DFT results

Hf2CSe [R3m] | DFT (PBEsol) | density of states N(E) averaged over approximately EF ± 0.2 eV: 0.121 states/eV per atom | arithmetic mean of the Voigt and Reuss shear moduli: 126.8 GPa | polycrystalline Young's modulus (Hill): 306.3 GPa | elastic stiffness coefficient c11: 322.4 GPa | elastic stiffness coefficient c12: 80.12 GPa | elastic stiffness coefficient c13: 108.3 GPa
(110) RbTlS surface [C2/m], 4.2 Å film | GW (G0W0@r2SCAN) | calculated band-gap energy: 4.39 eV
MgZrPd2 [P4/mmm] | DFT (PBEsol) | lowest q = 0 optical phonon frequency ν_opt (minus sign if imaginary): 96.12 1/cm
chalcopyrite AgInS2 [I-42d], Hg substituting for In, 1 in 10 | DFT (PBEsol) | substitution energy E_sub: 1.66 eV
Rb2LiTiCl6 [P-3m1] | r2SCAN meta-GGA | volume: 25.9 Å³ per atom
(100) In2AlAs2Sb surface [I-4m2], 8.6 Å film | SCAN+rVV10 (remark: doubtful: it includes the strain energy of another functional's geometry) | surface energy γ: 0.64 J/m²
VFe2S4 [Pm] | DFT-LDA | density of states N(E) averaged over approximately EF ± 0.4 eV: 0.680 states/eV per atom
Rh3Sn [Pm-3m], Sb substitutional on Sn, 1 in 8 | r2SCAN+SOC | density of states N(E) averaged over approximately EF ± 0.4 eV: 0.977 states/eV per atom
CsHg2GaTe4 [I222] | PET-OMat-S (machine-learned potential) | volume: 42.3 Å³ per atom
Mg2LaAs2, slab model of the (10-11) surface, about 10 Å thick (on the ordered crystal's own axes), with Bi for the outermost As | DFT (PBEsol) | vacuum work function: 4.35 eV
(100) MnCo5Ga2 surface [I4/mmm], 4.0 Å film | HSE06 hybrid DFT | density of states N(E) averaged over approximately EF ± 0.2 eV: 0.268 states/eV per atom | spin polarization near the Fermi level: 22.92 % | largest local spin magnetic moment μ_spin: 4.088 μB
SmCoSi3 [Fmm2], neutral Sm vacancy, 30-atom cell, from the pure elements | PET-OMat-S (machine-learned potential) | ΔEf: 3.89 eV
CaB2GeO6 [R-3], Pb substitutional on Ge, 1 in 4 | r2SCAN meta-GGA | lattice parameter a: 4.763 Å | c-axis lattice parameter: 15.92 Å | average distance from the impurity site to the 6 nearest atoms: 2.130 Å | lattice volume change on a per-atom basis: 4.212 %
(100) Mg5Sb surface [Cmmm], 11.1 Å film | BEEF-vdW (remark: doubtful: it includes the strain energy of another functional's geometry) | surface energy γ: 0.64 J/m²
(001) Pd2Au2AgCu2 surface [C2/m], 5.9 Å film | r2SCAN+SOC | vacuum work function: 4.63 eV
K2Li2ThS4 [C2/m] | r2SCAN+SOC (remark: doubtful: it includes the strain energy of another functional's geometry) | formation energy: -1.83 eV per atom
(110) Sc4TiIn5 surface [P4/mmm], 4.4 Å film | HISS | calculated band-gap energy: 0.00 eV
Mg2Zn2S3Se [R3m], Cu substitutional on Zn (next to 4 S), 1 in 8 | DFT-LDA (remark: doubtful: the moment doesn't fit the electron count, so bands are partly filled on this k-mesh) | net spin magnetic moment per cell: 0.780 μB | largest local spin magnetic moment μ_spin: 0.287 μB
Ca3PClIBr [Pmmm] | r2SCANh (remark: doubtful: the cell and its end members may not have kept one structure) | energy relative to the composition-weighted average of Ca3PClBr2 and Ca3PClI2 in their P4/mmm forms: 4.120 meV atom⁻¹
strontium nickelate (SrNiO3) [Pm-3m], neutral Ni vacancy defect, 40-atom cell, from the pure elements | r2SCAN meta-GGA (remark: doubtful: the cells may be in different spin or electronic states, so their differences needn't come from the stated change) | ΔEf: 5.42 eV
chalcopyrite zinc silicon diarsenide, Cd substitutional on Zn, 1 in 8 | DFT-LDA (remark: doubtful: it includes the strain energy of another functional's geometry) | substitution energy E_sub: 0.36 eV
KAuCl2 [C2/m] | r2SCAN meta-GGA | calculated band-gap energy: 3.93 eV
(010) AgCdGaTe3 surface [Cm], 6.7 Å film | HSE06 hybrid DFT | calculated lowest direct band-gap energy E_dir: 1.947 eV
ordered Sn0.4Ge0.3Si0.3 [Imm2], As substitutional on Sn (site 2 of 4), 25% As | r2SCAN meta-GGA | density of states N(E) averaged over approximately EF ± 0.4 eV: 0.209 states/eV per atom